Simulation summary

clean Si(001)-2×1 at an in-plane strain of −1.5%, reaction Ge (second layer) + Si (top layer) → Ge (top layer) + Si (second layer) (direct exchange between the top two layers; the two bonded atoms swap places directly, with no adatom or vacancy to help), 2.29 nm² supercell by r²SCAN+rVV10 (remark: not checked against measurements; a bare dimer is flat rather than buckled in some state) → activation barrier 1.55 eV, reverse barrier 1.76 eV
OH-terminated α-quartz SiO2(0001) (geminal silanols, 9.7 OH/nm²), etch step (*O)2SiF2 + PF3(g) → (*O)SiF3 + *OPF2 (PF3 breaking the Si-O back bond), cell area 1.44 nm² by HSE06-D3(BJ)//r²SCAN+rVV10 (remark: r2SCAN+rVV10 missed its lab check on barriers) → activation barrier (from the adsorbed state) 3.30 eV, transition-state energy (relative to the separated reactants) 3.08 eV, reverse barrier 1.28 eV, overall barrier (largest rise from any state to a later one) 3.30 eV
β-Si3N4(0001) with 6.0 surface NH2 and 6.0 surface NH species per square nanometre, reaction N-H* + N-Hf(NH2)3* → (N)2Hf(NH2)2* + NH3 (condensation; following N-H* + HfCl4 → N-HfCl3* + HCl and then N-HfCl3* + NH3 → N-HfCl2(NH2)* + HCl and then N-HfCl2(NH2)* + NH3 → N-HfCl(NH2)2* + HCl and then N-HfCl(NH2)2* + NH3 → N-Hf(NH2)3* + HCl; the grafted Hf is bonded to one N and two NH2 of the surface), 1.50 nm² supercell by RPBE//r²SCAN+rVV10 (remark: not checked against measurements) → activation barrier 0.28 eV, reverse barrier (from the adsorbed products) 0.73 eV, overall barrier (largest rise from any state to a later one, desorption included) 0.28 eV
amorphous TiO2 with 4.1×10¹⁴ OH/cm², reaction SiMe2(NMe2)2 → SiMe2(NMe2)* + NMe2* (SiMe2(NMe2)2 = bis(dimethylamino)dimethylsilane), surface cell area 1.46 nm² by HSE06-D3(BJ)//r²SCAN+rVV10 (remark: r2SCAN+rVV10 missed its lab check on barriers; a lower path may exist; one patch of a glass that a learned potential made) → activation barrier (from the adsorbed state) 0.96 eV, transition-state energy (relative to the separated reactants) -0.36 eV
W (110), bare, reaction Hthd → C11H19O2* + H* (in which further bonds part too; Hthd = 2,2,6,6-tetramethyl-3,5-heptanedione (enol)), surface cell area 1.48 nm² by optB88-vdW//r²SCAN+rVV10 (remark: r2SCAN+rVV10 missed its lab check on barriers) → activation barrier (from the adsorbed state) 0.64 eV, transition-state energy (relative to the separated reactants) -2.00 eV
slab of Si(110) whose top-layer atoms are each capped with one H, etch step (*Si)(*SiH)SiCl2 + HCl(g) → (*Si)SiCl3 + *SiH2 (HCl breaking the Si-Si chain bond; once the site has reacted with 1 HCl), cell area 1.25 nm² by rev-vdW-DF2//r²SCAN+rVV10 (remark: r2SCAN+rVV10 missed its lab check on barriers) → activation barrier (from the adsorbed state) 1.52 eV, transition-state energy (relative to the separated reactants) 1.31 eV, reverse barrier 0.89 eV
Cu(111) at a terrace loading of 1.1 F/nm², etch step *CuF + *F → CuF2(g) (the Cu is an adatom, and takes F from the terrace), 0.88 nm² supercell by rev-vdW-DF2//r²SCAN+rVV10 (remark: not checked against measurements; a higher saddle may lie on the way) → activation barrier 0.22 eV, reverse barrier (from the adsorbed products) 0.59 eV
stepped H-terminated 4H-SiC(000-1) surface with bilayer-high steps, reaction SiH4(g) + H* → SiH3* + H2(g) (exchange with a surface group; the molecule's Si atom gives one of its own H atoms to the leaving group, and takes the surface's) at a surface Si atom at a step's edge, 2.62 nm² supercell by rev-vdW-DF2//r²SCAN+rVV10 (remark: not checked against measurements) → activation barrier (from the adsorbed state) 2.20 eV, transition-state energy (relative to the separated reactants) 1.99 eV, reverse barrier (from the adsorbed products) 1.86 eV, overall barrier (largest rise from any state to a later one, desorption included) 2.20 eV
amorphous Al2O3 with 7.2×10¹⁴ OH/cm², reaction O-H* + GaMe3 → O-GaMe2* + CH4 (GaMe3 = trimethylgallium), surface cell area 1.11 nm² by optB88-vdW//r²SCAN+rVV10 (remark: r2SCAN+rVV10 missed its lab check on barriers; includes a surface proton's move; one patch of a glass that a learned potential made; the slab has a lower form) → activation barrier (from the adsorbed state) 0.40 eV
amorphous Ta2O5 with 4.7×10¹⁴ OH/cm², reaction [C6H5N]H* + Ru(EtCp)2 → [C6H5N]Ru(EtCp)* + EtCpH (Ru(EtCp)2 = bis(ethylcyclopentadienyl)ruthenium) at a full inhibitor layer of aniline (bound by aniline + OH* → C6H6N* + H2O; 3.9 per nm²), less one molecule per cell,, surface cell area 1.27 nm² by ωB97M-V//r²SCAN+rVV10 (remark: not checked against measurements; crowded by its periodic images; one patch of a glass that a learned potential made; the slab has a lower form) → activation barrier (from the adsorbed state) 3.04 eV
hydroxylated ZrO2(-111) in the monoclinic phase, with 4.5 bridging OH/nm², reaction O-H* + SiMe3(NMe2) → O-SiMe3* + HNMe2 (SiMe3(NMe2) = (dimethylamino)trimethylsilane), surface cell area 1.33 nm² by rev-vdW-DF2//r²SCAN+rVV10 (remark: r2SCAN+rVV10 missed its lab check on barriers; includes a rearrangement of the surface) → activation barrier (from the adsorbed state) 0.77 eV
a-HfO2 with 6.7 F/nm², ligand transfer F* + NbCl5 → Cl* + NbFCl4, which hands Cl to a top Hf atom (originally bonded to 5 F and 1 O), 1.19 nm² supercell by r²SCAN+rVV10 (remark: this method missed its lab check on barriers; a higher saddle may lie on the way; a lower path may exist; one patch of a glass that a learned potential made; the barrier may be largely the molecule's release from another site; the surface is metastable, as it has a lower form) → activation barrier (from the adsorbed state) 0.86 eV, transition-state energy (relative to the separated reactants) -0.69 eV, reverse barrier (from the adsorbed products) 0.18 eV